We ran MACE-MPA-0 (machine-learned potential) on NaCu3HfSe4 in P-43m and found that its bulk modulus K is 42 GPa.